Calculated properties

Q: What does HSE06 give for monoclinic C₁₂H₁₈N₄O₆ [P2₁/c]?
A: The calculated direct band gap is 3.38 eV and the calculated energy gap including spin-orbit interaction is 3.38 eV.

Task: estimate the r²SCAN result for monoclinic Ag₂Mo₂O₅(SeO₃)₂ [C2/c].
Answer: electron mass parallel to the a-axis 5.1 m_0, electron effective mass perpendicular to the ab plane 12 m_0 and electron effective mass along b 19 m_0